DFT results

| Formula | Space group | Theory | Result |
|---|---|---|---|
| monoclinic CeSSe2 | P21/m, No. 11 | r²SCAN+rVV10 | hole density of states mass 6.9 m_e; effective density of valence states at 300 K 4.5e+20 per cm³; distance to the next valence band 0.00 eV |
| Sr2PdTiO6 | P21/c | DFT (r2SCAN) | distance to the next valence band 0.00 eV |